Computed values

| formula | symmetry | system | functional | remark | γ_surf [J/m2] |
|---|---|---|---|---|---|
| TiGe | Cmcm | (001) surface, 16.5 Å film | MACE-MPA-0 (machine-learned potential) | - | 1.58 |
| orthorhombic Al2 As2 In3 P3 | Imm2 | (100)-oriented surface, 8.2 Å slab | WC | doubtful: it includes the strain energy of another functional's geometry | 0.73 |
| Fe4Pt3Pd2 | C2/m | (001) surface, 23.0 Å film | r2SCAN meta-GGA | - | 2.07 |
| tetragonal Sn1 Ti2 | I4/mmm | (001)-oriented surface, 13.5 Å slab | r2SCAN+SOC | - | 2.76 |
| orthorhombic Ga1 In4 N5 | Imm2 | (100)-oriented surface, 5.2 Å slab | DFT (PBEsol) | - | 1.53 |
| SrMg4 | I4/m | (110) surface, 10.2 Å film | HSE06 hybrid DFT | doubtful: it includes the strain energy of another functional's geometry | 0.65 |
| tetragonal Pd2 Zn5 | P4/mbm | (100)-oriented surface, 4.4 Å slab | MACE-MPA-0 (machine-learned potential) | - | 0.98 |
| orthorhombic Ca1 Ge1 Mg1 | Pnma | (001)-oriented surface, 4.1 Å slab | r2SCAN meta-GGA | - | 0.76 |